Calculated properties

| Formula | Space group | System | Method | Result |
|---|---|---|---|---|
| orthorhombic La₅Pt₂Sn | Fmmm, no. 69 | neutral point defect Sn_{Pt} (site 2 of 2), 32-atom cell | DFT-HSE06 | density of states within about 0.4 eV of the Fermi level 0.774 states/eV per atom |
| monoclinic In₃Ga₃Al₄P₆Sb₄ | Cm, no. 8 | - | SG4 | energy of mixing from In3Al2P3Sb2 and Ga3Al2P3Sb2 in the R3m structure 2.361 meV/atom |
| tetragonal Fe₂RhAu | P4/mmm, no. 123 | neutral point defect Fe_{Rh}, 32-atom cell, from the pure elements | PET-OMat-S (machine-learned potential) | formation energy 0.43 eV |
| YSiTe₃ | - | neutral point defect Si_{Te} in a sheet, 40-atom cell | HISS | theoretical widest gap near the Fermi level 1.710 eV; theoretical gap between filled and empty levels 1.710 eV; net spin moment of the cell 2 μB; largest spin moment on one atom 0.585 μB |